Computed values

## CdPTe3 (C2/m), -3% biaxial strain in the (001) plane
PBE+D3(BJ) results
average of the two in-plane principal stresses (tension taken as positive): -2.489 GPa